{"compound": "ordered Fe₂CoSi₀.₅Ge₀.₅", "space_group": "P-4m2", "system": "sheared by +6.75% between the [001] and [100] axes", "method": "optPBE-vdW", "electronic DOS in a window of about ±0.2 eV centered on the Fermi energy [states/eV per atom]": 0.423, "degree of spin polarisation around EF [%]": 44.07, "maximum site-projected spin moment [μ_B]": 2.641}
{"compound": "Pd2PtAl2", "space_group": "C2", "method": "DFT-r2SCAN", "electronic DOS in a window of about ±0.2 eV centered on the Fermi energy [states/eV per atom]": 0.202}
{"compound": "CaAu2Si2", "space_group": "I4/mmm", "method": "DFT-PBEsol", "electronic DOS in a window of about ±0.2 eV centered on the Fermi energy [states/eV per atom]": 0.278}
{"compound": "AlRu₇", "space_group": "P2/m", "method": "DFT-PBEsol", "electronic DOS in a window of about ±0.2 eV centered on the Fermi energy [states/eV per atom]": 1.016}